We ran DFT (r2SCAN) on Fe substituting for Ni (next to 12 Ni) in cubic Ni₇Zn (Fm-3m) (1 out of 28) and found that its electronic density of states near the Fermi level (within about 0.4 eV) is 0.912 states/eV per atom, its spin polarisation near the Fermi level is -62.67 %, its total magnetization of the cell is 19.15 μB and its largest single-site spin moment (m_max) is 3.141 μB.
We ran DFT (PBEsol) on trigonal RhPt₄Cu₇ (P-3m1) and found that its bulk elastic modulus is 218 GPa.
We ran hybrid DFT (HSE06) on Pb substituting for In in tetragonal TaRu₂In (P4/mmm) (1 out of 8) (remark: doubtful: it includes the strain energy of another functional's geometry) and found that its substitutional energy is 2.04 eV.
We ran r2SCAN+D3(BJ) on a neutral As monovacancy (site 2 of 7) in rhombohedral InGa₄Al₂As₇ (R3m) (pure-element reservoirs, 42-atom supercell) (remark: doubtful: it includes the strain energy of another functional's geometry) and found that its E_form is 4.57 eV.
When the (001) surface plane of rocksalt chromium nitride (Fm-3m) (slab thickness = 18.2 Å) is calculated with HSE03 (remark: not the ground state), the total magnetic moment per atom is 1.49 Bohr magnetons per atom.
When Cu substituting for Pd in Zr3PtPd2Al3 (P31m) (1 in 6) is calculated with r2SCAN+rVV10, the electronic density of states near the Fermi level (within about 0.4 eV) is 0.623 states/eV per atom.
We ran DFT (r2SCAN) on hexagonal HoFe₃BC (P6₃/mmc) and found that its electronic density of states near the Fermi level (within about 0.4 eV) is 1.056 states/eV per atom, its spin polarisation near the Fermi level is -72.31 %, its largest single-site spin moment (m_max) is 3.491 μB and its enthalpy of mixing ΔH_mix from the P6/mmm end members HoFe₃B₂ and HoFe₃C₂ is 18.86 meV/atom.
When PdNiAgIn2 (P3m1) is calculated with DFT-LDA, the electronic density of states near the Fermi level (within about 0.4 eV) is 0.501 states/eV per atom.
When Pd substituting for Sn in pyrite-type SnO2 (Pa-3) (1 in 8) is calculated with DFT (r2SCAN), the cell parameter a is 5.085 angstrom, the average distance from the dopant site to its 6 nearest neighbors is 2.032 angstrom and the change in average atomic volume is -1.423 %.
When monoclinic AlIn₂N₂Sb (Cm) is calculated with hybrid DFT (HSE06), the electronic density of states near the Fermi level (within about 0.4 eV) is 0.089 states/eV per atom.
We ran hybrid DFT (HSE06) on tetragonal Hf₈B₅C₃ (I4/mmm) (remark: doubtful: it includes the strain energy of another functional's geometry) and found that its enthalpy of mixing ΔH_mix from the Fm-3m end members HfC and HfB is 28.56 meV/atom.
We ran BEEF-vdW on Lu substituting for Y in cubic Y₃AlO (Pm-3m) (1 out of 24) and found that its electronic density of states near the Fermi level (within about 0.4 eV) is 0.597 states/eV per atom.
We ran DFT (PBEsol) on a neutral Cu monovacancy in monoclinic Sc₂CuGa₂ (C2/m) (simulation box of 30 atoms) and found that its electronic density of states near the Fermi level (within about 0.4 eV) is 0.760 states/eV per atom.
When the (110) surface plane of monoclinic Sc₆As₂S (C2/m) (slab thickness = 14.1 Å) is calculated with optPBE-vdW (remark: doubtful: it includes the strain energy of another functional's geometry), the surface energy per unit area is 1.46 J/m^2.
When a neutral Sn-on-V antisite in Ta3V4Sn (P4/mmm) (32-atom cell) is calculated with hybrid DFT (HSE06), the electronic density of states near the Fermi level (within about 0.4 eV) is 0.737 states/eV per atom.
When W substituting for Co (6-fold site) in Hf4Co7Ge6 (Im-3m) (1 in 14) is calculated with DFT-LDA, the electronic density of states near the Fermi level (within about 0.4 eV) is 0.493 states/eV per atom.
When monoclinic In₂Ga₅PAs₆ (Cm) is calculated with hybrid DFT (HSE06), the calculated largest spacing between adjacent energy levels near the Fermi level is 0.747 eV and the calculated HOMO-LUMO energy gap ΔEHL is 0.747 eV.
We ran DFT (PBEsol) on the (010) surface of IrPdSi2 (P21/m) (5.3 Å film) and found that its surface energy per unit area is 2.00 J/m^2.
We ran vdW-DF2 on tetragonal LaPd₄In₂ (I4/mmm) and found that its V/N is 21.8 Å3/atom.
When the (11-20) surface plane of rhombohedral CaZnPH (R-3m) (slab thickness = 9.9 Å) is calculated with HSE12, the CBM depth below vacuum is 2.49 eV.
We ran DFT-LDA on monoclinic Ge₈SnSe₇ (Pm) (intermediate pair configuration) (remark: doubtful: it includes the strain energy of another functional's geometry) and found that its energy change ΔE on forming the pair from isolated defects is -1.312 eV.
When the (11-20) surface of Ca3InO (P63/mmc) (10.2 Å film) is calculated with MACE-MPA-0 (machine-learned potential), the surface energy per unit area is 0.72 J/m^2.
We ran DFT (PBEsol) on a neutral Sn vacancy in SnGe6Si (R3) (32-atom cell) and found that its electronic density of states near the Fermi level (within about 0.4 eV) is 0.275 states/eV per atom.
We ran hybrid DFT (HSE06) on the (11-20) surface plane of trigonal RaCa₂As₂ (P-3m1) (slab thickness = 7.3 Å) and found that its surface energy per unit area is 0.72 J/m^2.